DFT results

CdZnO2 [P-4m2] was studied in PBE+D3(BJ), where its calculated gap between filled and empty levels equals 0.123 eV.

Within DFT (LDA), Al_Ge (site 5 of 5) in Ge5Si9 [R3m] (1 in 15) is found to have a calculated gap between filled and empty levels of 0.000 eV.

B1 CdO was studied in DFT (r2SCAN), where its calculated gap between filled and empty levels equals 0.061 eV.

Within DFT (PBE), As substituting for S in BaS2 [C2/c] (25% As) is found to have a calculated gap between filled and empty levels of 0.000 eV.